DFT results

Within PBEsol ΔSCF on r2SCAN+rVV10 geometries, a surface N atom (bonded to 5 Ti, and to C of the adsorbate; level with the adsorbate-free surface's top heavy atom) beside intact adsorbed COS on bare TiN(100) (coverage 0.86 per nm²) (remark: its lab check passed, but had no case like this) is found to have a N 1s core-level binding energy (CLBE, Fermi-level reference, aligned to one measured peak) of 398.08 eV and a binding energy offset of the nitrogen 1s photoemission peak from the substrate's own peak of 0.65 eV.

A surface N atom (bonded to 3 Ga, and to Al of the adsorbate; level with the adsorbate-free surface's top heavy atom; one of 2 alike) beside reacted AlCl3 (split into AlCl2 (on Ga and N) and Cl (on Ga)) on clean GaN(10-10) (surface coverage 1.01 nm⁻²) was studied in PBEsol ΔSCF on r2SCAN+rVV10 geometries (remark: its lab check passed, but had no case like this; other products may be lower), where its EB(N 1s) (adsorbate-free surface E_vac = 0, calibrated to one experimental line) equals 401.98 eV and its binding energy offset of the nitrogen 1s photoemission peak from the substrate's own peak equals -0.10 eV.